Compound & Space group & Theory & Calculated minimum direct energy gap [eV] & mh* (harmonic average over directions) [m_e] \\
\hline
tetragonal Al₃CuSb₂Te₂ & P4̄m2, tetragonal & HISS & 1.972 & 0.279 \\